Simulation summary

amorphous HfO2 surface with an OH density of 6.7 nm⁻², reaction O-H* + ZrCl4 → O-ZrCl3* + HCl, slab cell with a surface area of 1.19 nm²; r2SCAN+rVV10 (remark: this method missed its lab check on barriers; includes a surface proton's move; one patch of a glass that a learned potential made); activation energy from the adsorbed state 1.08 eV
amorphous Si3N4 with 4.3 NH2 and 4.3 NH per nm², carrying the product of Mo(cht)(CO)3 → Mo(cht)(CO)2* + CO, reaction Mo(cht)(CO)2* + H2 → Mo(cht)(CO)(H2)* + CO, 1.16 nm² cell; ωB97M-V//r2SCAN+rVV10 (remark: not checked against measurements; its edge-sharing tetrahedra may be unusually reactive; one patch of a glass that a learned potential made; the slab has a lower form); activation energy from the adsorbed state 1.86 eV; transition-state energy relative to the separated reactants 1.77 eV; ΔE, separated reactants → adsorbed products 0.85 eV; E(separated products) − E(separated reactants) 1.03 eV; desorption energy of the gaseous by-product 0.18 eV
methyl-functionalized amorphous SiO2 (model of SiOCH) with 2.8 Si-CH3/nm² and 1.4 OH/nm², reaction O-H* + hexyne → O-(hexyne·H)* (hexyne = 3-hexyne), slab cell with a surface area of 1.45 nm²; ωB97M-V//r2SCAN+rVV10 (remark: r2SCAN+rVV10 missed its lab check on barriers; one patch of a glass that a learned potential made; the slab may have a lower form); activation energy from the adsorbed state 2.19 eV; transition-state energy relative to the separated reactants 1.40 eV
otherwise clean Si(001)-(2×1) surface, reaction H* + H* → H2(g) (recombinative desorption) at neighbouring atoms of two dimers in one row (Ge-H and Ge-H), lateral cell area of 2.36 nm²; RPBE//r2SCAN+rVV10 (remark: r2SCAN+rVV10 missed its lab check on barriers; a state with two lone dangling bonds may have a lower, spin-polarized form); activation barrier 1.45 eV; activation energy of the reverse reaction starting from the adsorbed products 0.90 eV